First-principles data

When ZrS3 (Cmcm) (at 4.5 GPa) is calculated with HSE06+D3, the calculated direct gap E$_{g}$,dir is 1.606 eV. Experimentally, ZrS3 (ZrSe3 type, P21/m) at ambient pressure has a smallest direct gap of 2.57 eV (single crystal, E perpendicular to b, optical absorption).

When AlInO6W (P-31c, no. 163) (biaxial ε∥ = +2.4%, (11-20) plane) is calculated with PBE0, the calculated direct gap E$_{g}$,dir is 4.924 eV.

When rhombohedral BiAlO3 (R3c) (-1% biaxial strain in the (10-10) plane) is calculated with HSE06, the calculated direct gap E$_{g}$,dir is 4.089 eV, the energy difference ΔE with respect to the unstrained lattice is 2.036 meV/atom and the average of the two in-plane principal stresses (tension taken as positive) is -2.529 GPa.

We ran HSE06+D3 on rhombohedral La$_{2}$SnBr$_{2}$ (R$\bar{3}$m, #166) (-2% biaxial strain parallel to (0001)) and found that its calculated direct gap E$_{g}$,dir is 0.659 eV, its energy difference ΔE with respect to the unstrained lattice is 6.250 meV/atom and its average of the two in-plane principal stresses (tension taken as positive) is -1.377 GPa.

When tetragonal Cs$_{2}$CuAuCl$_{2}$Br$_{4}$ (I4/mmm, #139) (-2% uniaxial strain parallel to [100]) is calculated with HSE06, the calculated direct gap E$_{g}$,dir is 1.300 eV, the energy difference ΔE with respect to the unstrained lattice is 0.516 meV/atom and the tension-positive uniaxial stress is -0.239 GPa.

When trigonal W$_{3}$S$_{2}$Se$_{2}$Te$_{2}$ (P3m1, #156) (pressure: 1.5 GPa) is calculated with GW (G₀W₀@HSE06) (remark: doubtful: the step to a band edge, which was taken from another method's bands, may not hold here), the calculated direct gap E$_{g}$,dir is 2.134 eV.

When rhombohedral LaH$_{2}$Br (R$\bar{3}$m, #166) is calculated with rev-vdW-DF2, the calculated direct gap E$_{g}$,dir is 2.795 eV.

When monoclinic C$_{8}$H$_{6}$O$_{2}$ (P2$_{1}$/c, #14) is calculated with HSE06+D3, the calculated direct gap E$_{g}$,dir is 3.843 eV.